Q: What does SG4 give for Rb2FrBr3 (P-3m1)?
A: The conduction-band effective mass is 0.37 m0.